Task: estimate the r²SCAN+rVV10 on rescaled PBEsol geometries result for the tungsten impurity atom on the (0001) facet of ruthenium in #194 (unreconstructed, with the B step (close-packed, with a triangular microfacet), on the vicinal (01-19) surface with terraces 10.5 Å wide on average, between A and B steps in turn, one W per 8.1 Å of step, with W in place of a top-layer Ru atom at the step's foot).
Answer: μ(W) 0.0 Bohr magnetons

Task: estimate the r²SCAN+rVV10 on rescaled PBEsol geometries result for the solute W on the (111) surface of Ir in Fm-3m (unreconstructed, with the B step (close-packed, with a triangular microfacet), on the vicinal (332) surface with terraces 12.5 Å wide, one W per 8.1 Å of step, with W attached to the step as an adatom).
Answer: μ(W) 0.0 Bohr magnetons

Q: What does PBEsol give for the solute W on the (111) surface of Rh in Fm-3m (unreconstructed, with the B step (close-packed, with a triangular microfacet), on the vicinal (332) surface with terraces 12.3 Å wide, one W per 8.0 Å of step, with W as an adatom on the terrace, in an hcp hollow)?
A: The μ(W) is 0.0 Bohr magnetons.

Q: What does r²SCAN give for Wᵢ diffusion in ruthenium monosilicide in #221?
A: The magnetic moment of W in the lowest-energy state is 0 Bohr magnetons, the relaxation volume Ω_rel of the lowest-energy state is 31.4 Å3, the minimum W-Si distance in the ground state is 2.50 Å and the minimum W-Ru distance in the ground state is 2.61 Å.